First-principles data

Compound	Case	Method	Remark	Stable charge state at the VBM of 4H-SiC [e]	Most stable charge state when E_F lies at the CBM of 4H-SiC [e]
boron substituting for carbon with added hydrogen close to the interface of SiO2 with the (0001) and (000-1) faces of 4H-SiC	6.4 Å deep in 4H-SiC, interface 1, Si-face (0001) 4H-SiC/SiO2	DFT-r2SCAN	one site in one model; shallow levels aren't counted; the passivant doesn't stay bonded at the defect	0.00	-2